AuAg₂Cu₂In₇ in P2, monoclinic, at p = 6 GPa | LAK | density of states within about 0.4 eV of the Fermi energy 0.329 states/eV per atom
SnSi3 in P3m1 | r²SCAN | density of states within about 0.4 eV of the Fermi energy 0.139 states/eV per atom
ordered W₀.₂₅Mo₀.₇₅N in P6₃mc, hexagonal, (0001) in-plane biaxial strain of +2% | WC | density of states within about 0.4 eV of the Fermi energy 0.385 states/eV per atom
Hf₂TaC₃ in C2/m, monoclinic | r²SCAN | density of states within about 0.4 eV of the Fermi energy 0.211 states/eV per atom | ΔE relative to the C2/m ordered structure (50% unlike pairs) -1.975 meV atom⁻¹
Co3NiSi8 in I4/mmm, +1.5% biaxial strain in the (001) plane | GGA-PBE | density of states within about 0.4 eV of the Fermi energy 0.268 states/eV per atom | E_strain 3.563 meV atom⁻¹ | ⟨σ∥⟩ (tension positive) 3.004 GPa
ordered NbW₀.₅Mo₀.₅S₄ in Pmm2, orthorhombic, (010) in-plane biaxial strain of -1% | optB88-vdW | density of states within about 0.4 eV of the Fermi energy 0.440 states/eV per atom
ordered W₀.₂₅Mo₀.₇₅Se₀.₂₅Te₁.₇₅ in Pm, monoclinic, (001) in-plane biaxial strain of +0.8% | vdW-DF2 | density of states within about 0.4 eV of the Fermi energy 0.353 states/eV per atom
Ru11Pt in Pmm2, +0.75% uniaxial strain along [100] | GGA-PBE | density of states within about 0.4 eV of the Fermi energy 0.913 states/eV per atom | E_strain 1.001 meV atom⁻¹ | uniaxial stress σ (positive in tension) 3.260 GPa
TiMn2 in P63/mmc | GGA-PBE | density of states within about 0.4 eV of the Fermi energy 1.255 states/eV per atom | spin polarization ratio near the Fermi energy 11.59 % | maximum local spin moment 0.750 μB
TaW₃S₈ in Pmm2, orthorhombic, at p = 4 GPa | GFN1-xTB (tight binding) | density of states within about 0.4 eV of the Fermi energy 0.281 states/eV per atom
H₂InFeS₄ in Pm, monoclinic | PBE+U | density of states within about 0.4 eV of the Fermi energy 0.320 states/eV per atom
HfVO₄ in Pmc2₁, orthorhombic, uniaxial ε_[001] = +1%, ε⊥ = 0 | LDA | density of states within about 0.4 eV of the Fermi energy 0.299 states/eV per atom | maximum local spin moment 0.808 μB
Pt2CoIrSi8 in R3m | GGA-PBE | density of states within about 0.4 eV of the Fermi energy 0.218 states/eV per atom
PdPt2Co3O6 in C2/m, +1.2% biaxial strain in the (001) plane | GGA-PBE | density of states within about 0.4 eV of the Fermi energy 0.272 states/eV per atom
Fe₅NiO₈ in R3̄m, rhombohedral, (101̄0) in-plane biaxial strain of +1.5% | GGA-PBE (remark: not the ground state; doubtful: the run may have ended in a false, metastable or unconverged electronic or spin state) | density of states within about 0.4 eV of the Fermi energy 0.719 states/eV per atom | spin polarization ratio near the Fermi energy -93.30 % | maximum local spin moment 3.500 μB | E_strain 6.104 meV atom⁻¹ | ⟨σ∥⟩ (tension positive) 3.565 GPa
Ca₅Ge₃H in I4/mcm, tetragonal, under +4.5% shear between [100] and [001] | GGA-PBE (remark: doubtful) | density of states within about 0.4 eV of the Fermi energy 0.426 states/eV per atom